DFT results

When Ba₂Pb₃SnS₆ (#5) is calculated with PBEsol (remark: doubtful), the mean high-frequency relative permittivity is 11.00 and the long-wavelength refractive index n∞ averaged over polarisation directions is 3.317.